DFT results

At the HSE06 level, chalcopyrite BeSnAs2 [I-42d, #122] shows a theoretical bandgap of 1.34 eV.

According to HSE06 with spin-orbit coupling, AgZn2BO4 [Pmn2_1, #31] has an offset of the lowest direct bandgap above the fundamental bandgap (HSE06 hybrid functional with spin–orbit interaction) of 0.68 eV and a SOC-induced band gap narrowing (HSE06) of 0.02 eV.

At the HSE06 level, stannite Cu2BeSnS4 shows a theoretical direct band gap of 1.29 eV, a theoretical Eg^SOC of 1.28 eV, a density of 4.30 g cm⁻³ and an energy relative to competing phases of 8 meV/atom.

At the r²SCAN level, a (10-11)-oriented rhombohedral lead metaniobate surface [R3m, #160] shows a surface energy σ of 0.88 J/m².